Calculated properties

A gain peak (mostly the symmetric Si-H stretch of SiH2 bonded to C and Si) in the infrared difference spectrum (after less before, reacting groups only, field normal to the surface, 20 cm-1 line width) of the step Si2H6(g) → Si2H5* + H* (at the two atoms of one dimer (bare Si and bare C)) on clean Si(001)-2×1 (2.4 nm² cell) was studied in r²SCAN+rVV10 (remark: not checked against measurements; this method's intensities are noisy on Si and Ge, and weak ones by twofold or more; the product may have lower forms), where its infrared intensity gained (per cell, as that of one line of the same height) equals 18 km/mol. Within r²SCAN-D4//ωB97X-D3(BJ), the gas-phase dissociative electron attachment e⁻ + InMe2(NSi2H6) → InMe2 + NSi2H6⁻ (remark: not checked against measurements) is found to have a thermochemical threshold energy at 0 K of 0.57 eV. Hf(OEt)4 adsorbed on α-cristobalite SiO2(101) with 4.9 single silanols per nm² (molecularly adsorbed at 0.61 per nm²) was studied in r²SCAN+rVV10 (remark: this method missed its lab check; counts from the monomer, though the vapour can be largely dimers; at best metastable, as a reacted form is lower in r2SCAN+rVV10), where its adsorption energy (negative if bound) equals -1.55 eV. Tetrakis(dimethylamido)molybdenum adsorbed on a full inhibitor layer of acetylacetone (enol) (bound by Hacac → C5H7O2* + ½ H2; 3.3 per nm²) on clean Mo(110) surface (cell footprint 1.54 nm²) was studied in optB88-vdW//r²SCAN+rVV10 (remark: not checked against measurements), where its molecular adsorption energy (negative if bound) equals -0.89 eV. A Nb(Al) center in sapphire (Al₂O₃) (lowest formation energy configuration for each q) was studied in HSE06 (remark: not checked against measurements), where its relaxation volume (charge 0) equals 10.5 Å³. Within PBEsol ΔSCF on r²SCAN+rVV10 geometries, a C atom (bonded to H, 2 C and Mg, and to Ru of the surface) of intact adsorbed MgCp2 on Ru(0001), with a quarter layer of O in hcp hollows (2×2) (coverage 0.99 per nm²) (remark: its lab check passed, but had no case like this; partly dissociated, with a bond stretched by over 18%) is found to have a core-level C 1s binding energy (from the Fermi level, calibrated to one measured line) of 283.98 eV. Within RPBE on r²SCAN geometries, interstitial Ru diffusion in Nb (space group Im3̄m, No. 229) (remark: the same calculation in r2SCAN missed its lab check) is found to have an energy of the highest saddle above the substitutional guest of 3.49 eV. Rh(acac)3 adsorbed on Si-terminated MnP-type RhSi(011) (axes b < a < c) (acac: acetylacetonate) was studied in RPBE//rev-vdW-DF2 (remark: the same calculation in rev-vdW-DF2 missed its lab check), where its adsorption energy (negative if bound) equals 0.98 eV and its formation energy (against Rh(s), CH4(g), H2O(g) and H2(g)) equals 20.63 eV. Within optB88-vdW//rev-vdW-DF2, the Co adatom on O-precovered, Si-terminated CoSi₂(111) (8.1 O/nm²) (1.12 nm² of surface per periodic cell) (remark: the same calculation in rev-vdW-DF2 missed its lab check on clean surfaces; the surface itself rearranges; the layer rearranges into a lower form than its reference; the layer has a lower arrangement that the search missed; the search may have missed a lower arrangement of the layer; may include a further rebuilding of the surface) is found to have a formation energy (against Co(s)) of -0.79 eV and a change in adsorption energy from the clean surface (positive if weaker) of -0.58 eV. the gas-phase dissociative electron attachment e⁻ + BMe(NMe2)2 → BMe(NMe2) + NMe2⁻ was studied in B2GP-PLYP-D3(BJ)//ωB97X-D3(BJ) (remark: not checked against measurements), where its thermochemical threshold energy at 0 K equals 4.13 eV. Within HSE06 on r²SCAN geometries, a Zn atom (bonded to 3 O and 1 H; to 4 O without the defect; 1.99 Å from the defect) at an O vacancy holding one H (charge +1; as H on metal; the missing O was bonded to 1 In and 3 Zn; nearest metals Zn at 1.8 Å, Zn at 2.0 Å, In at 2.2 Å, Zn at 2.6 Å and Ga at 3.3 Å) in glassy InGaZnO₄ (remark: such values missed their lab check; a learned potential made the glass) is found to have a quadrupole coupling C_Q of ⁶⁷Zn of 36.3 MHz. Within PBE0-D3(BJ)/SMD//B3LYP-D4, the formation of Si(NH₂)₄ and SiH₃(NHSiH₃) from NH₃ and Si(NH₂)₃(N(SiH₃)₂) in an aqueous medium (1 mol dm⁻³ in pure water, undissociated forms, no explicit solvent) (remark: checked against only a few measurements) is found to have a Gibbs energy of reaction at 25 °C of 12.9 kJ/mol. the P42/mnm phase of SnO₂ in which germanium substitutes for 3.12% of the tin atoms (8.6×10²⁰ dopants per cm³) (periodic dopants in the neutral charge state, lattice vectors of the r2SCAN-relaxed undoped host, spin-orbit effects omitted) was studied in HSE06 on r²SCAN geometries (remark: this method missed its lab check), where its calculated change in the band gap on doping (between the host-like band edges) equals -0.102 eV. Within ωB97M-V//ωB97X-D3(BJ), the gas-phase dissociative ionization e⁻ + HfCp2(OMe) → HfCp(OMe)⁺ + Cp + 2 e⁻ (remark: not checked against measurements) is found to have a thermochemical threshold energy at 0 K of 10.29 eV. Within LAK on r²SCAN geometries, an In atom (bonded to 4 O; to 5 O without the defect; 2.62 Å from the defect) at an O vacancy holding two H (charge +2; as one H on metal and a hydroxyl; the missing O was bonded to 3 In and 1 Ga; nearest metals Ga at 1.7 Å, In at 2.3 Å, In at 2.6 Å, In at 2.9 Å and In at 3.3 Å) in amorphous InGaZnO_x (In/Ga/Zn molar ratio 3/1/1) (remark: such values missed their lab check, which had only other elements; a learned potential made the glass) is found to have a quadrupole coupling C_Q of ¹¹⁵In of 232 MHz. Within r²SCAN+rVV10, a single O adatom on Ir(111) (remark: not checked against measurements) is found to have an adsorption energy from the free atom (negative if bound) of -4.705 eV.